{"compound": "B2 TiFe", "method": "OFR2", "spin moment of Ti [μB]": 0.00, "spin moment of Fe [μB]": 0.00}
{"compound": "half-Heusler TiCoSn", "method": "r2SCAN+rVV10", "spin moment of Ti [μB]": 0.00, "spin moment of Co [μB]": 0.98}
{"compound": "hexagonal Ti5Ge3", "space_group": "P63/mcm", "method": "r2SCAN+rVV10", "spin moment of Ti [μB]": 0.00}
{"compound": "B19 TiPd", "method": "DFT (r2SCAN)", "spin moment of Ti [μB]": 0.69}